With r2SCAN+rVV10, we obtain for the etch step *TiCl2 + *O + HF(g) + HF(g) → *TiCl2-F + *O-H + HF(g) (HF splitting its H-F bond over TiCl2 and O, with a second HF as the proton's relay) on chlorinated rutile TiO2(110), with 2.6 terminal Cl and 2.6 bridging Cl per nm² (at a site where one Ti atom starts bonded to O at 1.83, O at 1.84, O at 1.96, O at 2.01, Cl at 2.47, Cl at 2.50 Å, 1.15 nm² cell) (remark: includes the strain of a crowded layer; sensitive to the slab's thickness; the saddle covers only a later part of the step) a r(Ti-F) at the TS, bond formed of 2.34 angstrom, a r(F-H) at the TS, bond formed of 1.42 angstrom, a r(O-H) at the TS, bond formed of 2.06 angstrom, a F-H interatomic distance at the saddle point, shorter of two bonds the reaction breaks of 0.95 angstrom, a r‡(F-H), longer of two cleaved bonds of 0.99 angstrom and a lower bound on the imaginary frequency of the first-order saddle point of 318 cm^-1.
With r2SCAN+rVV10, we obtain for the etch step (*O)3TiF + HF(g) + H2O(g) → (*O)2TiF2···*OH + H2O(g) (HF adding across the Ti-O back bond, with H2O as the proton's relay; Ti in place of the reacting Si atom) on (101)-oriented α-cristobalite SiO2 with 4.9 single surface silanol groups per square nanometer (cell area 1.63 nm²) a Ti-F distance at the transition state (a bond that the reaction forms) of 1.98 Å, a O-H distance at the transition state (a bond that the reaction forms, shorter of two) of 1.07 Å, a O-H distance at the transition state (a bond that the reaction forms, longer of two) of 1.64 Å, a fluorine–hydrogen separation in the transition state for the bond that breaks of 1.34 angstrom and an oxygen–hydrogen separation in the transition state for the bond that breaks of 1.01 angstrom.